DFT results

Formula, measured, Functional, Result
Pca21 HfO2(110) on F-43m BeSe(110), -, r²SCAN+rVV10 with HSE06 band edges, VBO (HfO2 − BeSe) -4.08 eV; CBO (HfO2 − BeSe) -1.37 eV
orthorhombic ZrO2 (110) deposited on SiC (110) (F-43m), "the interface of SiC with ZrO2: conduction band offset = 1.6 eV (ZrO2's edge is the higher, film, SiC is 4H polytype)", r²SCAN+rVV10 with HSE06 band edges, VBO (ZrO2 − SiC) -2.21 eV; CBO (ZrO2 − SiC) 1.07 eV